Simulation summary

Within mBEEF, a neutral calcium interstitial (Ca(i)) in orthorhombic GaNi2Ca2C (Immm, #71) (24-atom cell) is found to have a near-Fermi-level density of states (DOS, window half-width ≈ 0.4 eV) of 0.415 states/eV per atom.
Within r²SCAN+rVV10, orthorhombic Al4AgNiCo2 (Cmmm, #65) is found to have a near-Fermi-level density of states (DOS, window half-width ≈ 0.4 eV) of 0.451 states/eV per atom.
monoclinic Mo5Si3 (C2/c, #15) was studied in HSE, where its near-Fermi-level density of states (DOS, window half-width ≈ 0.4 eV) equals 0.464 states/eV per atom.
Lutetium at the strontium position (Lu(Sr)) in orthorhombic Cu2SrO3 (Cmmm, #65) (1 in 6) was studied in MGGAC, where its near-Fermi-level density of states (DOS, window half-width ≈ 0.4 eV) equals 0.315 states/eV per atom.
Within HSE, the neutral nitrogen interstitial (N(i)) in tetragonal Zn3Au2Nb (P4/mmm, #123) (24-atom cell) is found to have a near-Fermi-level density of states (DOS, window half-width ≈ 0.4 eV) of 0.320 states/eV per atom.
Within r²SCAN, iron at the cobalt position (Fe(Co)) (next to 9 Co and 3 Ni) in rhombohedral Cu3Ni2Co3 (R3m, #160) (16.7% Fe) is found to have a near-Fermi-level density of states (DOS, window half-width ≈ 0.4 eV) of 0.748 states/eV per atom, a spin polarization near the Fermi level of -59.22 %, a cell spin magnetic moment of 14.11 Bohr magnetons and a maximum atom-resolved spin moment of 2.894 Bohr magnetons.
Within LAK, F substituting for O (site 3 of 3) in Ca3Cu2O5 (Immm) (20% F) is found to have a near-Fermi-level density of states (DOS, window half-width ≈ 0.4 eV) of 0.167 states/eV per atom.
orthorhombic W8Ge2GaSi13 (Imm2, #44) (far pair) was studied in HSE, where its near-Fermi-level density of states (DOS, window half-width ≈ 0.4 eV) equals 0.164 states/eV per atom.